First-principles data

[DFT (LDA)] Mg2CdZnTeSe3 (space group Pmm2): energy of mixing from Mg2CdZnTe4 and Mg2CdZnSe4 in the Pmm2 structure = 8.093 meV/atom